{"compound": "the reaction Ni(PF3)4(g) + 1/2 [Al(N(CH3)2)3]2(g) → NiAl(s) + 4 PF3(g) + 3 CH3NCH2(g) + 3/2 H2(g)", "method": "optB88-vdW//rev-vdW-DF2", "remark": "this method missed its lab check, putting depositions too far uphill", "reaction free energy with each gas at 1 bar (200 °C) [eV]": -0.01}
{"compound": "reaction 3 AlH3(N(CH3)3)(g) + 1/2 [Cu(Me-amd)]2(g) → CuAl2(s) + AlH2(Me-amd)(g) + 3 N(CH3)3(g) + 7/2 H2(g)", "system": "Me-amd: N,N'-dimethylacetamidinate", "method": "r2SCAN+rVV10//rev-vdW-DF2", "remark": "this method missed its lab check, putting depositions too far uphill", "reaction free energy with each gas at 1 bar (200 °C) [eV]": -4.31, "reaction free energy with each gas at 1 bar (300 °C) [eV]": -4.82, "reaction free energy with each gas at 1 bar (400 °C) [eV]": -5.34}
{"compound": "reaction RuCp2(g) + 1/3 (CH3)3CNH2(g) → Ru(s) + 2 CpH(g) + 1/3 CH3CCH(g) + 1/3 HCN(g)", "method": "RPBE//rev-vdW-DF2", "remark": "this method missed its lab check, putting depositions too far uphill", "reaction free energy with each gas at 1 bar (300 °C) [eV]": 0.04}
{"compound": "reaction 1/2 [RhCl(CO)2]2(g) + 1/2 H2(g) → Rh(s) + 2 CO(g) + HCl(g)", "method": "RPBE//rev-vdW-DF2", "remark": "this method missed its lab check, putting depositions too far uphill", "reaction free energy with each gas at 1 bar (200 °C) [eV]": 0.24, "reaction free energy with each gas at 1 bar (300 °C) [eV]": -0.04, "reaction free energy with each gas at 1 bar (400 °C) [eV]": -0.32}
{"compound": "reaction Ni(PF3)4(g) + 1/2 Si2Cl6(g) + 3/2 H2(g) → NiSi(s) + 4 PF3(g) + 3 HCl(g)", "method": "r2SCAN+rVV10//rev-vdW-DF2", "remark": "this method missed its lab check, putting depositions too far uphill", "reaction free energy with each gas at 1 bar (200 °C) [eV]": 0.67, "reaction free energy with each gas at 1 bar (300 °C) [eV]": 0.04, "reaction free energy with each gas at 1 bar (400 °C) [eV]": -0.57}